Simulation summary

| formula | system | theory | result |
|---|---|---|---|
| an isolated pair of neutral Sr and Ru atoms | lowest electronic state found | scalar-relativistic r²SCAN | HOMO energy at 1.4 Å -4.36 eV; HOMO energy at 1.5 Å -3.68 eV; HOMO energy at 1.6 Å -3.16 eV; HOMO energy at 1.8 Å -2.47 eV; HOMO energy at 2 Å -3.37 eV; HOMO energy at 2.2 Å -3.54 eV |
| isolated neutral Se–Xe diatomic system | lowest-energy electronic state found | scalar-relativistic r²SCAN | HOMO energy at 0.3 Å -3.84 eV; HOMO energy at 0.35 Å -2.12 eV; HOMO energy at 0.4 Å -2.91 eV; HOMO energy at 0.45 Å -3.03 eV; HOMO energy at 0.5 Å -3.40 eV; HOMO energy at 0.6 Å -4.13 eV |
| isolated neutral I–Hf diatomic system | lowest-energy electronic state found | scalar-relativistic r²SCAN | HOMO energy at 1.5 Å -3.71 eV; HOMO energy at 1.6 Å -3.25 eV; HOMO energy at 1.8 Å -3.34 eV; HOMO energy at 2 Å -3.42 eV; HOMO energy at 2.2 Å -3.71 eV; HOMO energy at 2.4 Å -4.06 eV |
| isolated neutral Si–La diatomic system | lowest-energy electronic state found | scalar-relativistic r²SCAN | HOMO energy at 0.25 Å -3.51 eV; HOMO energy at 0.3 Å -3.22 eV; HOMO energy at 0.35 Å -2.62 eV; HOMO energy at 0.4 Å -2.69 eV; HOMO energy at 0.45 Å -3.09 eV; HOMO energy at 0.5 Å -4.08 eV |
| isolated neutral Fe–In diatomic system | lowest-energy electronic state found | scalar-relativistic r²SCAN | HOMO energy at 0.3 Å -6.18 eV; HOMO energy at 0.35 Å -2.53 eV; HOMO energy at 0.4 Å -5.24 eV; HOMO energy at 0.45 Å -5.77 eV; HOMO energy at 0.5 Å -5.65 eV; HOMO energy at 0.6 Å -4.99 eV |
| isolated neutral Te–Ba diatomic system | lowest-energy electronic state found | scalar-relativistic r²SCAN | HOMO energy at 0.35 Å -3.04 eV; HOMO energy at 0.4 Å -3.87 eV; HOMO energy at 0.45 Å -4.56 eV; HOMO energy at 0.5 Å -7.25 eV; HOMO energy at 0.6 Å -5.91 eV; HOMO energy at 0.7 Å -5.15 eV |
| isolated neutral As–As diatomic system | lowest-energy electronic state found | scalar-relativistic r²SCAN | HOMO energy at 0.6 Å -2.72 eV; HOMO energy at 0.7 Å -2.49 eV; HOMO energy at 0.8 Å -2.78 eV; HOMO energy at 0.9 Å -3.24 eV; HOMO energy at 1 Å -3.76 eV; HOMO energy at 1.1 Å -4.29 eV |
| isolated neutral Be–Ba diatomic system | lowest-energy electronic state found | scalar-relativistic r²SCAN | HOMO energy at 0.4 Å -1.26 eV; HOMO energy at 0.45 Å -2.89 eV; HOMO energy at 0.5 Å -2.80 eV; HOMO energy at 0.6 Å -2.91 eV; HOMO energy at 0.7 Å -2.59 eV; HOMO energy at 0.8 Å -2.74 eV |